DFT results

Crystal & Symmetry & Case & Theory & Remark & Result \\
\hline
Ni2Al & Cmc21 & at a pressure of 10 GPa & DFT (PBEsol) & without LO-TO splitting & top optical phonon 405 cm⁻¹ \\
Ta2RuV2N5 & P3m1 & - & hybrid DFT (HSE06) & - & volume 9.7 Å³ per atom \\